Calculated properties

Crystal, Space group, System, Method, Remark, Result
BaSr3SeTe3, Amm2, "+2% biaxial strain in the (010) plane, other dimensions held", DFT (PBEsol), -, directionally averaged hole effective mass (harmonic mean) 0.379 m_0; strain energy per atom 8.135 meV atom⁻¹; mean in-plane normal stress in the tension-positive convention 1.732 GPa
ordered Zr₀.₅Ti₀.₅PdSi, "P-4m2, #115", -, N12, -, directionally averaged hole effective mass (harmonic mean) 0.784 m_0; shear modulus (VRH average) 59.61 GPa; Young's modulus (Voigt–Reuss–Hill average) 158.8 GPa; second-order elastic constant C11 251.0 GPa; second-order elastic constant C12 89.72 GPa
corundum-type Mg4Ta2O9, P-3c1, +1.5% biaxial strain in the (0001) plane, DFT (PBEsol), doubtful, directionally averaged hole effective mass (harmonic mean) 2.747 m_0
zircon-type VLaO₄, -, "+2% uniaxial strain along [100], other dimensions held", DFT (PBEsol), doubtful, directionally averaged hole effective mass (harmonic mean) 1.491 m_0
SnMg₆O₈, "Fm-3m, #225", -0.75% biaxial strain in the (001) plane, HSE06 hybrid DFT, doubtful, directionally averaged hole effective mass (harmonic mean) 1.522 m_0
Al₂YLaO₆, "Imm2, #44", -, r2SCAN+rVV10, doubtful, directionally averaged hole effective mass (harmonic mean) 1.060 m_0
Zn₅MgSe₆, "R3, #146", -, r2SCAN meta-GGA, -, directionally averaged hole effective mass (harmonic mean) 0.392 m_0
Ga4Si3GeO14, R-3m, -, DFT (PBEsol), -, directionally averaged hole effective mass (harmonic mean) 1.679 m_0; median of the optical transition energies 9.527 eV